Simulation summary

Q: What does HSE06 on r2SCAN geometries give for an O atom (bonded to 1 In and 2 Ga; 3.10 Å from the defect) at interstitial H (charge +1; as a hydroxyl; nearest metals Ga at 2.4 Å, In at 2.6 Å, Ga at 2.7 Å, Ga at 2.9 Å and Ga at 3.0 Å) in amorphous In-Ga oxide (In:Ga = 1:5) (remark: such values missed their lab check; a learned potential made the glass)?
A: The C_Q(¹⁷O) is 6.04 MHz.

Q: What does HSE06 on r2SCAN geometries give for an O atom (bonded to 2 In and 1 Ga; 2.74 Å from the defect) at an O vacancy with one H 4.3 Å away (charge -1; as H on metal; the missing O was bonded to 1 In and 2 Ga; the metals nearest to the vacant site are Ga at 1.6 Å, Ga at 1.7 Å, In at 1.8 Å, Ga at 2.7 Å and Ga at 4.2 Å) in a-InGaO (In:Ga = 1:1) (remark: such values missed their lab check; a learned potential made the glass; metals trap two of the electrons, and in HSE06 such forms are almost never as stable as charge +1)?
A: The C_Q(¹⁷O) is 4.65 MHz.

Task: estimate the r²SCAN result for an O atom (bonded to 2 In and 1 Zn; 2.62 Å from the defect) at an O vacancy (charge 0; the missing O was bonded to 2 In, 1 Ga and 1 Zn; nearest metals In at 1.7 Å, Ga at 1.8 Å, In at 2.7 Å, Zn at 2.7 Å and Ga at 3.6 Å) in a-In–Ga–Zn–O with cation ratio In:Ga:Zn = 3:1:2 (remark: such values missed their lab check; a learned potential made the glass).
Answer: C_Q(¹⁷O) 4.24 MHz and quadrupolar asymmetry parameter ηQ 0.72

Task: estimate the r²SCAN result for an O atom (bonded to 4 In; 3.85 Å from the defect) at interstitial H (charge +1; as a hydroxyl; nearest metals Ga at 2.4 Å, In at 2.6 Å, Ga at 2.7 Å, Ga at 3.1 Å and Ga at 3.2 Å) in amorphous In-Ga-Zn oxide (In:Ga:Zn = 3:2:1) (remark: such values missed their lab check; a learned potential made the glass; includes a lasting rearrangement of the glass).
Answer: C_Q(¹⁷O) 2.03 MHz and quadrupolar asymmetry parameter ηQ 0.66

Task: estimate the r²SCAN result for an O atom (bonded to 1 In, 1 Ga and 1 Zn; 3.30 Å from the defect) at an O vacancy (charge +2; the missing O was bonded to 4 Zn; nearest metals Zn at 2.1 Å, Zn at 2.6 Å, Zn at 2.8 Å, Zn at 2.9 Å and Ga at 3.5 Å) in a-In–Ga–Zn–O with cation ratio In:Ga:Zn = 1:3:6 (remark: such values missed their lab check; a learned potential made the glass).
Answer: C_Q(¹⁷O) 5.09 MHz and quadrupolar asymmetry parameter ηQ 0.10

Q: What does r2SCAN with semicore states give for an O atom (bonded to 2 In and 1 Ga at 1.86 to 2.10 Å) in amorphous In-Ga-Zn oxide (In:Ga:Zn = 1:4:1) (defect-free, quenched sample 8) (remark: such values missed their lab check; a learned potential made the glass)?
A: The C_Q(¹⁷O) is 6.54 MHz.

Q: What does HSE06 on r2SCAN geometries give for an O atom (bonded to 3 In and 1 Ga; 2.98 Å from the defect) at an O vacancy (charge 0; the missing O was bonded to 1 In and 2 Ga; nearest metals In at 1.8 Å, Ga at 1.8 Å, Ga at 2.7 Å, Ga at 3.0 Å and In at 3.6 Å) in a-InGaO (In:Ga = 2:1) (remark: such values missed their lab check; a learned potential made the glass; the structure isn't a minimum in HSE06; it may ionize in a larger cell; the sign means little, as η is near 1)?
A: The C_Q(¹⁷O) is 2.39 MHz.

Q: What does r2SCAN with semicore states give for an O atom (bonded to 3 In and 1 Zn at 2.00 to 2.59 Å) in a-In–Ga–Zn–O with cation ratio In:Ga:Zn = 2:1:3 (pristine, quenched model 6) (remark: such values missed their lab check; a learned potential made the glass; the sign means little, as η is near 1)?
A: The C_Q(¹⁷O) is 2.98 MHz.

Q: What does r2SCAN with semicore states give for an O atom (bonded to 2 In and 2 Zn at 1.92 to 2.18 Å) in a-InZnO (In:Zn = 1:2) (pristine, quenched model 6) (remark: such values missed their lab check; a learned potential made the glass; the sign means little, as η is near 1)?
A: The C_Q(¹⁷O) is -1.24 MHz.

Q: What does r²SCAN give for an O atom (bonded to 2 In and 2 Ga; 3.02 Å from the defect) at an O vacancy (charge 0; the missing O was bonded to 1 In and 2 Ga; nearest metals In at 1.5 Å, Ga at 1.6 Å, Ga at 2.4 Å, Zn at 2.7 Å and In at 3.4 Å) in a-In–Ga–Zn–O with cation ratio In:Ga:Zn = 3:1:1 (remark: such values missed their lab check; a learned potential made the glass)?
A: The C_Q(¹⁷O) is 3.16 MHz and the quadrupolar asymmetry parameter ηQ is 0.50.

Task: estimate the LAK on r2SCAN geometries result for an O atom (bonded to 2 Ga and 1 Zn; 3.14 Å from the defect) at interstitial H (charge -1; as H on metal; nearest metals Zn at 1.5 Å, Zn at 2.0 Å, Zn at 2.7 Å, Zn at 2.8 Å and Zn at 3.0 Å) in amorphous Ga-Zn oxide (Ga:Zn = 1:5) (remark: such values missed their lab check; a learned potential made the glass; usually not the lowest form at this charge).
Answer: C_Q(¹⁷O) 5.02 MHz

Task: estimate the HSE06 on r2SCAN geometries result for an O atom (bonded to 2 In and 1 Ga; 3.80 Å from the defect) at an O vacancy (charge +2; the missing O was bonded to 1 Ga and 2 Zn; nearest metals Zn at 2.2 Å, Ga at 2.7 Å, Zn at 2.8 Å, Zn at 3.0 Å and Ga at 3.5 Å) in amorphous InGaZnO4 quenched at 3 K/ps (remark: such values missed their lab check; a learned potential made the glass; includes a lasting rearrangement of the glass).
Answer: C_Q(¹⁷O) 5.51 MHz